compound  space group  case  method  remark  result
Rb2BaSnI6  R3  -  r2SCAN+SOC  -  enthalpy of formation -1.6 eV per atom
Al3AsSb2  Imm2  -  r2SCAN  -  calculated minimum vertical band gap 1.433 eV
Ba2ZrMnO6  Fm-3m  -  DD-PBE0  not the ground state  net magnetization 0.3 μB/atom
Ta4CuNi2  Cmmm  -  r2SCAN  -  lowest zone-centre optic mode frequency (negative when imaginary) 92.71 1/cm
Fe5Sn  P-3m1  -  SOGGA11  -  net magnetization 1.9 μB/atom
NaZr2BiTe2  R-3m  at 3 GPa  rMS-RPBEl  -  mean density of states in a window of roughly ±0.2 eV centred on E_F 0.370 states/eV per atom
Re2CoSn3  Cmmm  -  PBEsol  -  atomic volume 19 Å^3/atom
SrCoO6Br  P312  -  r2SCAN  without LO-TO splitting  highest-frequency Γ mode without LO–TO splitting 712 1/cm